| Compound | System | Functional | Remark | Quadrupole coupling C_Q of ¹⁷O [MHz] | Field-gradient asymmetry η |
|---|---|---|---|---|---|
| InGaZnO4 in the amorphous phase | O atom (bonded to 2 In and 1 Zn at 1.98 to 2.14 Å), defect-free, melt-quenched sample 1 | DFT (r2SCAN) | such values missed their lab check; a learned potential made the glass | 3.68 | 0.76 |